DFT results

Q: What does r2SCAN on r2SCAN+rVV10 geometries give for one H2 molecule in a-TiSi2O6 (diffusion bottleneck of a single cell, in an Ti3Si4O7 ring, centered 2.05 Å from the closest atom of the guest-free glass, closest contact d(H–O) = 2.15 Å) (remark: not checked against measurements; a learned potential made the glass)?
A: The barrier to permeation (highest point of the easiest path through the glass, relative to the free gas) is 0.44 eV and the barrier to diffusion (highest point of the easiest path through the glass, relative to the lowest site) is 0.50 eV.

Q: What does r2SCAN+rVV10 give for HBr/fluorinated β-Ga2O3(010) (F_t 2.9 nm⁻², F_br 8.7 nm⁻²) (coverage 0.73 × 10¹⁴ cm⁻², molecular state) (remark: the surface is metastable, as it has a lower form; at best metastable, as a reacted form is lower in r2SCAN+rVV10)?
A: The net Bader charge on the adsorbate is 0.09 e and the vacuum level shift on adsorption is -0.31 eV.

Q: What does ωB97X-D3(BJ) give for the gas-phase protolysis Zn(C2H5)2 + N2H4 → Zn(NH2NH)(C2H5) + C2H6?
A: The Zn-N distance (new bond in the first product) is 1.82 Å, the Zn-N Mayer bond order (new bond in the first product) is 0.99, the Hirshfeld charge on the Zn in the first product is 0.50 e, the H-C distance (new bond in the second product) is 1.10 Å and the H-C Mayer bond order (new bond in the second product) is 0.98.

Q: What does RPBE//rev-vdW-DF2 give for the CH3NC(CH3)NC adsorbate on Cu(111) (remark: the same calculation in rev-vdW-DF2 missed its lab check)?
A: The formation energy (against CH4(g), NH3(g) and H2(g)) is 7.39 eV.

Q: What does r2SCAN+rVV10 give for AlMe2Cl on the clean, unpassivated TiN(100) surface (coverage 0.86 × 10¹⁴ cm⁻², molecular state)?
A: The net Bader charge on the adsorbate is 0.01 e and the work function change on adsorption is 0.50 eV.

Task: estimate the HSE06 on r2SCAN+rVV10 geometries result for layered hexagonal (held flat) Ga0.75Sc0.25N with B on 8.33% of the cation sites (stress-free, one quasi-random Ga32Sc12B4N48 cell) (remark: not checked against measurements).
Answer: highest filled level relative to the wurtzite phase's (aligned at the anions) 0.18 eV and lowest empty level relative to the wurtzite phase's (aligned at the anions) -0.21 eV

Q: What does transition-state theory on rev-vdW-DF2//r2SCAN+rVV10 give for the reaction Mo(NtBu)2(NMe2)2 → Mo(NtBu)(NMe2)2* + NtBu* (Mo(NtBu)2(NMe2)2 = bis(tert-butylimido)bis(dimethylamido)molybdenum) at a full inhibitor layer of acetic acid (bound by AcOH → C2H3O2* + ½ H2; 7.4 per nm²), less one molecule per cell, on clean W(110) (1.48 nm² supercell, gas pressure 10 Pa) (remark: not checked against measurements; a surface atom is drawn up, over an unknown barrier; from a constrained structure, not a true saddle; the inhibitors move aside, over an unknown barrier; with estimated vibrations)?
A: The log10 of the rate constant of the reaction from the adsorbed state in s⁻¹ (250 °C) is -73.2.

Q: What does r2SCAN meta-GGA give for an O atom (bonded to 2 In and 2 Ga; 3.00 Å from the defect) at an O vacancy (charge +2; the missing O was bonded to 2 In and 1 Ga; nearest metals In at 2.1 Å, Ga at 2.4 Å, In at 2.8 Å, In at 3.1 Å and In at 3.5 Å) in non-crystalline In-Ga oxide of metal composition In:Ga = 3:1 (remark: not checked against measurements; a learned potential made the glass; includes a lasting rearrangement of the glass; without the cell's charged background, about 0.2 eV higher per unit of positive charge; with the core hole its sign may differ)?
A: The initial-state O 1s binding-energy shift (relative to its element's mean in the defect-free film) is 0.38 eV and the initial-state O 1s binding-energy shift (relative to the same atom without the defect) is 0.33 eV.

Task: estimate the ωB97M-V//ωB97X-D3(BJ) result for the gas-phase dissociation GaH2(OMe)⁻ → GaH(OMe)⁻ + H (remark: not checked against measurements).
Answer: dissociation energy at 0 K 2.03 eV

Q: What does RPBE + defect scattering theory give for Ru at a substitutional site in cubic Rh in Fm-3m, #225?
A: The residual resistivity in the dilute limit is 0.466 μΩ cm per at.%.

Q: What does PBEsol on HSE06 geometries give for an Os interstitial defect in diamond cubic Si in Fd-3m, #227 (charge +1, spin 1/2, about D2d symmetry, nucleus: Os with 10 Si at 2.45 to 2.75 Å, part of the defect and with the most spin) (remark: sensitive to the k-mesh)?
A: The net spin on the atom (in its Voronoi cell) is 0.275 electrons.

Q: What does r2SCAN-D4//ωB97X-D3(BJ) give for the gas-phase dissociative ionization e⁻ + Se(SMe)2 → Se(SMe) + SMe⁺ + 2 e⁻ (remark: not checked against measurements)?
A: The thermochemical threshold energy at 0 K is 11.10 eV.

Q: What does transition-state theory on r2SCAN+rVV10 give for the reaction Si2H6(g) + H* → SiH3* + SiH4(g) (exchange with a surface group; the molecule's Si atom gives one of its own H atoms to the leaving group, and takes the surface's) at a surface Si atom on H-covered Si0.75Ge0.25(001)-2×1, strained to the lattice of Si (−1.0%) (2.36 nm² cell) (remark: not checked against measurements; one random arrangement of the alloy)?
A: The log10 of the rate constant of crossing the barrier in s⁻¹ (from the adsorbed state, 800 °C) is 4.0.

Task: estimate the HSE06 + Boltzmann transport with a constant mean free path result for rhombohedral BaPb3 in R-3m, #166 (r2SCAN-relaxed structure) (remark: the same calculation in r2SCAN missed its lab check; so anisotropic that a polycrystal's value can lie far from the mean).
Answer: ordinary weak-field Hall coefficient at 295 K (negative if electron-like) (field along a) 4.80 ×10⁻¹⁰ m³/C, ordinary weak-field Hall coefficient at 295 K (negative if electron-like) (field along c) 5.67 ×10⁻¹⁰ m³/C and ordinary weak-field Hall coefficient at 295 K (negative if electron-like) (averaged over directions) 5.09 ×10⁻¹⁰ m³/C

Task: estimate the ωB97X-D3(BJ) result for gaseous Pt(O2CH)⁺ (singlet, cation of: (formato)platinum).
Answer: Pt-O distance (center to ligand) 1.968 Å and O-Pt-O angle 65 degrees

Q: What does ωB97M-V//r2SCAN+rVV10 give for adsorbed SiH3Cl on the hydroxylated (-111) surface of monoclinic ZrO2, with 4.5 bridging OH groups per nm² (coverage 0.75 × 10¹⁴ cm⁻², molecular state) (remark: not checked against measurements; a bond of the surface opens)?
A: The adsorption energy (negative if bound) is -1.63 eV.

Q: What does harmonic transition-state theory on r2SCAN+rVV10//rev-vdW-DF2 give for the reaction Cu(acac)* + H* → Cu* + Hacac* on Al-terminated θ-CuAl2(001) (Hacac: acetylacetone (enol), acac: acetylacetonate) (remark: the same calculation in rev-vdW-DF2 missed its lab check on barriers; the surface itself rearranges)?
A: The log10 of the forward rate constant in s⁻¹ (200 °C, per site at unit coverages) is 0.3, the log10 of the forward rate constant in s⁻¹ (300 °C, per site at unit coverages) is 2.6, the log10 of the forward rate constant in s⁻¹ (400 °C, per site at unit coverages) is 4.2 and the log10 of the backward rate constant in s⁻¹ (300 °C, per site at unit coverages) is 8.5.

Q: What does rev-vdW-DF2 give for Zr(N(CH3)2)2 adsorbed on Si-terminated ZrSi2(021) (axes c < a < b)?
A: The shortest bond from adsorbate Zr to surface Si is 2.59 Å, the shortest bond from adsorbate Zr to surface Zr is 3.25 Å, the shortest bond from adsorbate N to surface Zr is 2.44 Å, the longest Zr-N bond length within the adsorbate is 2.18 Å, the longest C-N bond length within the adsorbate is 1.47 Å and the Zr-C bond length within the adsorbate is 2.72 Å.

Q: What does PBEsol on HSE06 geometries give for a defect pair of Al incorporated on the Si sublattice and N incorporated on the O sublattice in quartz (SiO2) in P3_221, #154 (charge 0, spin 1, about C1 symmetry, nucleus: Al with 3 O at 1.69 to 1.70 Å and 1 N at 1.93 Å, part of the defect, 1.93 Å from the atom with the most spin)?
A: The quadrupole coupling eQVzz/h of ²⁷Al is 15.2 MHz and the net spin on the atom (in its Voronoi cell) is -0.003 electrons.

Q: What does r2SCAN-D4//ωB97X-D3(BJ) give for the gas-phase ion-pair formation e⁻ + PtOBr2 → PtOBr⁺ + Br⁻ + e⁻ (remark: not checked against measurements; a ground state's spin is unsure)?
A: The thermochemical threshold energy at 0 K is 8.75 eV.

Q: What does rev-vdW-DF2//r2SCAN+rVV10 give for the ligand transfer F* + TiCl4 → Cl* + TiFCl3, which hands Cl to the added Al atom (originally bonded to 5 F) on (01-12) face of α-AlF3 after addition of one AlF3 formula unit (surface area of 1.92 nm² per cell) (remark: r2SCAN+rVV10 missed its lab check on barriers; a higher saddle may lie on the way; a lower path may exist; the barrier may be largely the molecule's release from another site)?
A: The activation barrier (from the adsorbed state) is 1.52 eV, the transition-state energy (relative to the separated reactants) is 0.26 eV, the reverse barrier (from the adsorbed products) is 1.59 eV and the overall barrier (largest rise from any state to a later one, desorption included) is 1.52 eV.

Task: estimate the PBEsol on rescaled r2SCAN geometries (VASP) result for interstitial lithium at an intrinsic stacking fault on the (111) plane of cubic SiC in F-43m, #216 (defect charge of +1) (remark: not checked against measurements; uncertain by about 0.01 eV from the potential step across the fault).
Answer: segregation energy (on the lowest site in the fault, negative if bound, from the side of the polar fault on which the guest's energy is lower) 0.232 eV and segregation energy (on the lowest site near the fault, negative if bound, from the side of the polar fault on which the guest's energy is lower) 0.005 eV

Q: What does r2SCAN ΔSCF on r2SCAN+rVV10 geometries give for a Cl atom (bonded to Hf; accepting an H bond from N; one of 3 alike) of intact adsorbed HfCl4 on NH2/NH-terminated β-Si3N4(0001) with 6.0 NH2 nm⁻² and 6.0 NH nm⁻² (coverage 0.67 × 10¹⁴ cm⁻²) (remark: not checked against measurements)?
A: The core-level Cl 2p3/2 binding-energy shift (relative to Cl bonded to Hf in gaseous HfCl4) is -2.62 eV, the initial-state part of the Cl 2p3/2 shift (relative to Cl bonded to Hf in gaseous HfCl4) is -1.59 eV and the final-state (screening) part of the Cl 2p3/2 shift (relative to Cl bonded to Hf in gaseous HfCl4) is -1.03 eV.

Task: estimate the transition-state theory on r2SCAN+rVV10 result for the reaction Si-C + NH3 → Si-NH2 + H-C of one molecule with one Si-C bond in amorphous Si42C10O64 cell representing H-free SiOC with 9 at.% C (reaction at Si having 2 Si–O and 2 Si–C bonds, cleaving a representative 1.89 Å bond to C that is 4-fold coordinated by Si at 84°, 103° and 112° to the cleaved bond) (remark: not checked against measurements; the glass is a bond-switching model; other bonds change too; may be several orders of magnitude too high; no tunnelling or back reaction).
Answer: log10 of the rate per bond in s⁻¹ (in equilibrium with the gas at 1 bar, 25 °C) -54.5

Task: estimate the harmonic transition-state theory on optB88-vdW//rev-vdW-DF2 result for the decomposition of surface-bound MoO2Cl to surface-bound MoOCl and oxygen adatom on Mo(111) (remark: the same calculation in rev-vdW-DF2 missed its lab check on barriers).
Answer: log10 of the forward rate constant in s⁻¹ (200 °C) 4.1, log10 of the forward rate constant in s⁻¹ (300 °C) 5.7, log10 of the forward rate constant in s⁻¹ (400 °C) 6.9 and log10 of the backward rate constant in s⁻¹ (300 °C, per site at unit coverages) 8.2

Task: estimate the RPBE-D3//r2SCAN+rVV10 result for Ti(NMe2)4 adsorbed on Si0.5Ge0.5(100)-(2×1), with one Cl on each dimer atom (coverage 0.82 per nm², intact) (remark: not checked against measurements; the gap nearly closes, so it's sensitive to the cell and method; one random arrangement of the alloy; at best metastable, as a reacted form is lower in r2SCAN+rVV10).
Answer: adsorption energy (negative if bound) -0.56 eV

Task: estimate the DD-RSH-CAM result for Ba incorporated on the Al sublattice in α-Al2O3 (remark: a lower state may be missing; the host's gap may be too wide; this method missed its lab check).
Answer: transition level above valence band (+2/+1) 2.05 eV, transition level below conduction band (+2/+1) 7.93 eV, transition level above valence band (+1/0) 2.55 eV, transition level below conduction band (+1/0) 7.43 eV, transition level above valence band (0/-1) 2.91 eV and transition level below conduction band (0/-1) 7.07 eV

Q: What does GGA-PBEsol give for AlN (wurtzite), Hf content 6.25% of cation sites, compensating cation vacancies 2.08% of cation sites ((0001) film, +1% epitaxial strain, one Al44Hf3N48 SQS supercell) (remark: the same calculation in r2SCAN+rVV10 missed its lab check)?
A: The optical permittivity perpendicular to c is 4.80 and the optical permittivity along c is 5.03.

Task: estimate the transition-state theory on optB88-vdW//r2SCAN+rVV10 result for (2,4-dimethylpentadienyl)(ethylcyclopentadienyl)ruthenium adsorbed on a full inhibitor layer of (dimethylamino)trimethylsilane (bound by SiMe3(NMe2) → SiC5H14N* + ½ H2; 1.9 per nm²) on bare Ru(0001) (1.57 nm² cell, gas at 10 Pa) (remark: not checked against measurements; with estimated vibrations).
Answer: log10 of the equilibrium fractional coverage by the intact molecule, ignoring reactions (250 °C) -7.8

Q: What does r2SCAN+rVV10 give for polar orthorhombic Hf0.5Zr0.5O2 (space group 29) with cation-site Ca at 3.12% and compensating O vacancies on 1.56% of the O sublattice ((111) thin film, in-plane biaxial strain +3%, one Zr16Hf15CaO63 quasirandom supercell, homogeneous ferroelectric switching along the Pbcm path in which O²⁻ penetrates the cation planes) (remark: not checked against measurements)?
A: The switching barrier is 162.6 meV per formula unit, the energy of the reversed state relative to the start, with the dopants left in place is -2.4 meV per formula unit, the spontaneous polarization (half the charge switched along c) is 73.7 μC/cm² and the spontaneous polarization (normal to the film) is 41.4 μC/cm².

Task: estimate the a collision-limit estimate on ωB97M-V//PBE0-D3(BJ) result for the gas-phase reaction BH2(iPr) → BH2 + iPr (remark: not checked against measurements).
Answer: log10 of an upper bound on the high-pressure rate constant in s⁻¹ (200 °C) -27.0, log10 of an upper bound on the high-pressure rate constant in s⁻¹ (300 °C) -19.0 and log10 of an upper bound on the high-pressure rate constant in s⁻¹ (400 °C) -13.4

Task: estimate the B3LYP-D4/C-PCM with 12 explicit outer waters result for [Co(C3H6NO2)(H2O)4]⁺ in aqueous solution (octahedral, quartet, ligand bound by 1 amine N and 1 carboxyl O; ligand, in any protonation state: L-alaninate).
Answer: mean bond length from Co to the ligand's carboxyl O 2.087 Å, mean bond length from Co to the ligand's amine N 2.122 Å, mean bond length from Co to water 2.165 Å, number of hydrogen bonds donated to the outer waters 9 and number of hydrogen bonds accepted from the outer waters 5